PBEsol+DMFT gives nickel(II) titanate in R32, No. 155 ((0001) in-plane biaxial strain of -4.5%, no out-of-plane cell relaxation) (remark: not the ground state) a calculated energy band gap of 2.83 eV.
HSEsol+SOC gives C6H5I2N in P212121, No. 19 a calculated energy band gap of 3.72 eV.
HSE06 gives MnPd8 in I4/mmm, No. 139 (biaxially strained by -0.5% in the (110) plane) a calculated energy band gap of 0.00 eV.
GW (G₀W₀@r2SCAN) predicts that phosphorus trifluoride in Ama2, No. 40 (biaxially strained by -0.75% in the (100) plane) has a calculated energy band gap of 10.24 eV.